{"compound": "tetragonal In2CdGeAs4", "space_group": "I-42m", "system": "substitutional Pb on the Ge site, 1 in 4", "method": "mBJ", "calculated widest gap near the Fermi level [eV]": 0.340, "calculated gap between filled and empty levels [eV]": 0.340}
{"compound": "tetragonal Sn4PbS5", "space_group": "I4", "system": "neutral S-on-Sn antisite, 30-atom cell", "method": "HSE06 hybrid DFT", "remark": "doubtful: the cells may differ in a second way, such as a distortion that only some of them made, so their differences needn't come from the stated change", "calculated widest gap near the Fermi level [eV]": 0.637, "calculated gap between filled and empty levels [eV]": 0.637}
{"compound": "trigonal Zn5MgS5Se", "space_group": "P3m1", "system": "neutral vacancy on the S sublattice (site 3 of 5), 36-atom cell", "method": "MN15", "calculated widest gap near the Fermi level [eV]": 3.967, "calculated gap between filled and empty levels [eV]": 3.967}
{"compound": "tetragonal ordered Ga0.8Al0.2Sb", "space_group": "I-4m2", "system": "neutral Sb-on-Al antisite, 50-atom cell", "method": "SCAN0", "remark": "doubtful", "calculated widest gap near the Fermi level [eV]": 0.784, "calculated gap between filled and empty levels [eV]": 0.784, "measured": "Ga0.8Al0.2Sb (alloy, F-43m): band gap 0.94 eV (300 K, cast ingot, p-type 8.6e17 to 2.8e18 cm-3, optical)"}
{"compound": "triclinic ScSbSe2Te", "space_group": "P1", "system": "neutral vacancy on the Sc sublattice (next to 3 Se and 3 Te), 30-atom cell", "method": "HSE06+D3(BJ)", "calculated widest gap near the Fermi level [eV]": 0.673, "calculated gap between filled and empty levels [eV]": 0.000}
{"compound": "monoclinic ordered Zr0.5Ti0.5GeO4", "space_group": "Cm", "system": "neutral vacancy on the Ge sublattice (5-fold site), 36-atom cell", "method": "optB88-vdW", "calculated widest gap near the Fermi level [eV]": 1.794, "calculated gap between filled and empty levels [eV]": 0.000}
{"compound": "monoclinic ordered In0.75Al0.25Sb", "space_group": "Cm", "system": "substitutional P on the Sb site (site 6 of 8), 1 in 16", "method": "HSE06 hybrid DFT", "calculated widest gap near the Fermi level [eV]": 0.574, "calculated gap between filled and empty levels [eV]": 0.574}
{"compound": "Cd7ZnS8", "space_group": "Imm2", "system": "neutral Li interstitial, 32-atom cell", "method": "r²SCAN-L", "calculated widest gap near the Fermi level [eV]": 0.641, "calculated gap between filled and empty levels [eV]": 0.000}
{"compound": "tetragonal PbSr4Se5", "space_group": "I4/m", "system": "neutral Pb-on-Sr antisite, 30-atom cell", "method": "r²SCAN0", "calculated widest gap near the Fermi level [eV]": 3.830, "calculated gap between filled and empty levels [eV]": 3.830}
{"compound": "orthorhombic HfBaSe3", "space_group": "Cmcm", "method": "DFT (PBEsol)", "calculated widest gap near the Fermi level [eV]": 0.236, "calculated gap between filled and empty levels [eV]": 0.236}
{"compound": "orthorhombic ordered PbSe0.25Te0.75", "space_group": "Pmmm", "method": "optB88-vdW", "calculated widest gap near the Fermi level [eV]": 0.411, "calculated gap between filled and empty levels [eV]": 0.411}
{"compound": "LiNbO3-type MgTiO3", "space_group": "R3c", "system": "Ir substituting for Mg, 1 in 8", "method": "HSE06 hybrid DFT", "calculated widest gap near the Fermi level [eV]": 2.875, "calculated gap between filled and empty levels [eV]": 0.000, "net spin moment of the cell [μB]": 1, "largest spin moment on one atom [μB]": 0.142, "measured": "undoped MgTiO3 (R-3): band gap 3.7 eV (298 K)"}
{"compound": "monoclinic calcium monoaluminate", "space_group": "P2_1/m", "system": "substitutional Pb on the Al site (site 1 of 2), 1 in 8", "method": "HSE06 hybrid DFT", "calculated widest gap near the Fermi level [eV]": 2.068, "calculated gap between filled and empty levels [eV]": 1.099, "net spin moment of the cell [μB]": 1, "largest spin moment on one atom [μB]": 0.214}
{"compound": "monoclinic ordered Si0.5Ge0.5", "space_group": "P2_1/m", "system": "substitutional Ga on the Si site (next to 1 Ge and 3 Si), 1 in 16", "method": "HSE06 hybrid DFT", "calculated widest gap near the Fermi level [eV]": 0.931, "calculated gap between filled and empty levels [eV]": 0.000, "measured": "Si0.5Ge0.5 (alloy, amorphous): optical gap 1.45 eV (film, hydrogenated a-Si,Ge:H, about 50 at.% Ge, glow discharge, Tauc plot)"}
{"compound": "cubic silver tetracyanoborate", "space_group": "P-43m", "system": "substitutional Ga on the B site, 1 in 4", "method": "DFT (PBEsol)", "calculated widest gap near the Fermi level [eV]": 4.038, "calculated gap between filled and empty levels [eV]": 4.038}
{"compound": "tetragonal anhydrous lithium hydroxide", "space_group": "P4/nmm", "method": "HSE06+D3(BJ)", "calculated widest gap near the Fermi level [eV]": 6.217, "calculated gap between filled and empty levels [eV]": 6.217}
{"compound": "Bi2Se3O10", "space_group": "C2/c", "system": "Mn substituting for Se (3-fold site), 1 in 6", "method": "DD-r²SCANH", "calculated widest gap near the Fermi level [eV]": 3.990, "calculated gap between filled and empty levels [eV]": 3.990, "net spin moment of the cell [μB]": 3, "largest spin moment on one atom [μB]": 2.947}
{"compound": "wolframite-type InVO4", "space_group": "P2/c", "system": "Bi substituting for In, 1 in 4", "method": "RS-DDH", "calculated widest gap near the Fermi level [eV]": 2.631, "calculated gap between filled and empty levels [eV]": 2.631}
{"compound": "orthorhombic dimagnesium titanate", "space_group": "Pbam", "system": "neutral Mg-on-Ti antisite, 28-atom cell", "method": "optPBE-vdW", "remark": "doubtful: the moment doesn't fit the electron count, so bands are partly filled on this k-mesh", "calculated widest gap near the Fermi level [eV]": 2.371, "calculated gap between filled and empty levels [eV]": 0.000}
{"compound": "tetragonal ordered In0.2Ga0.4Al0.4P", "space_group": "I-4m2", "system": "substitutional Sn on the Ga site, 1 in 6", "method": "DFT (PBEsol)", "calculated widest gap near the Fermi level [eV]": 1.143, "calculated gap between filled and empty levels [eV]": 0.000}
{"compound": "cubic Gd2CaO4", "space_group": "Fd-3m", "system": "neutral vacancy on the O sublattice, 28-atom cell", "method": "HSE06 hybrid DFT", "calculated widest gap near the Fermi level [eV]": 3.295, "calculated gap between filled and empty levels [eV]": 1.250, "net spin moment of the cell [μB]": 56, "largest spin moment on one atom [μB]": 6.931}
{"compound": "tetragonal ZnLiKTe2", "space_group": "I-4m2", "method": "SCAN+rVV10", "calculated widest gap near the Fermi level [eV]": 1.859, "calculated gap between filled and empty levels [eV]": 1.859}
{"compound": "orthorhombic Cu2MgSiSe4", "space_group": "Pmn2_1", "system": "substitutional Ca on the Mg site, 1 in 8", "method": "DFT (PBEsol)", "calculated widest gap near the Fermi level [eV]": 0.912, "calculated gap between filled and empty levels [eV]": 0.912}
{"compound": "orthorhombic CuYO3", "space_group": "Pnma", "method": "DD-RSH-CAM", "calculated widest gap near the Fermi level [eV]": 2.294, "calculated gap between filled and empty levels [eV]": 2.294}
{"compound": "BeHg3Te4", "space_group": "I-42m", "method": "r²SCAN+D4", "calculated widest gap near the Fermi level [eV]": 0.395, "calculated gap between filled and empty levels [eV]": 0.395}
{"compound": "orthorhombic Hf2PbBaO6", "space_group": "Imm2", "system": "substitutional S on the O site (site 1 of 3), 1 in 18", "method": "DD-PBE0", "calculated widest gap near the Fermi level [eV]": 4.378, "calculated gap between filled and empty levels [eV]": 4.378}
{"compound": "Cd2SeTe", "space_group": "Pmc21", "method": "HSE06 hybrid DFT", "calculated widest gap near the Fermi level [eV]": 1.394, "calculated gap between filled and empty levels [eV]": 1.394}
{"compound": "cubic ZnCaRb2F6", "space_group": "Fm-3m", "system": "substitutional Br on the F site, 1 in 24", "method": "DD-RSH-CAM", "calculated widest gap near the Fermi level [eV]": 10.02, "calculated gap between filled and empty levels [eV]": 10.02}
{"compound": "monoclinic Zn5CdS6", "space_group": "Cm", "system": "neutral vacancy on the S sublattice (site 5 of 6), 24-atom cell", "method": "r2SCAN meta-GGA", "calculated widest gap near the Fermi level [eV]": 1.893, "calculated gap between filled and empty levels [eV]": 1.893}
{"compound": "triclinic ordered GeS0.375Se0.625", "space_group": "P1", "system": "neutral vacancy on the Ge sublattice (site 6 of 6), 32-atom cell", "method": "HSE06 hybrid DFT", "remark": "doubtful: the moment doesn't fit the electron count, so bands are partly filled on this k-mesh", "calculated widest gap near the Fermi level [eV]": 1.378, "calculated gap between filled and empty levels [eV]": 0.000, "net spin moment of the cell [μB]": 0.500, "largest spin moment on one atom [μB]": 0.054}
{"compound": "orthorhombic SnHgAg2S2Te2", "space_group": "Fmm2", "system": "substitutional Au on the Ag site, 1 in 8", "method": "HSE06 hybrid DFT", "remark": "doubtful: the cells may differ in a second way, such as a distortion that only some of them made, so their differences needn't come from the stated change", "calculated widest gap near the Fermi level [eV]": 0.846, "calculated gap between filled and empty levels [eV]": 0.846}
{"compound": "tetragonal VLi2F6", "space_group": "P4_2/mnm", "system": "substitutional Pb on the Li site, 1 in 8", "method": "PBE0", "remark": "doubtful", "calculated widest gap near the Fermi level [eV]": 2.109}